{"formula": "F-43m BeSe(110) on P21/c Ba2TiO4(10-1)", "xc": "r2SCAN+rVV10", "interfacial work of separation [J/m2]": 1.12, "minimum distance across the interface d_min [Å]": 1.52, "interface dipole potential [eV]": 2.22}
{"formula": "Ir3Si4(100) [Pnma]/TiSi2(111) [Fddd] stack", "xc": "r2SCAN+rVV10", "interfacial work of separation [J/m2]": 2.99, "minimum distance across the interface d_min [Å]": 2.40, "work function difference (film minus the substrate) [eV]": 0.264}